Computed values

Compound, Case, Functional, Remark, Result
gaseous iPr-fmd, "name: the neutral radical of the N,N'-diisopropylformamidinato ligand", binary-encounter-Bethe (BEB) theory on G0W0 levels//ωB97X-D3(BJ), not checked against measurements, electron energy at the ionization cross section maximum 75 eV
α-cristobalite SiO2(101) with 4.9 single silanols per nm², "C atom (in C8H17N2Ni; bonded to 2 N and C) of the adsorbed product of the step O-H* + Ni(iPr-amd)2 → O-Ni(iPr-amd)* + HiPr-amd (iPr-amd = N,N'-diisopropylacetamidinato), coverage 0.61 per nm²", HSE06 ΔSCF on r2SCAN+rVV10 geometries, "its lab check passed, but had no case like this; the product may have lower forms; less sure, as electrons probably drifted into a level that the hole pulls down", "EB(C 1s) (adsorbate-free surface E_vac = 0, calibrated to one experimental line) 292.68 eV"